1. Ba<sub>15</sub>EuNi<sub>16</sub>O<sub>32</sub> (space group Pmm2, no. 25): r2SCAN+U volume 16 Å³ per atom
2. Pt<sub>2</sub>Ga<sub>2</sub>Al (space group P-4c2, no. 116): r2SCAN+rVV10 volume 16 Å³ per atom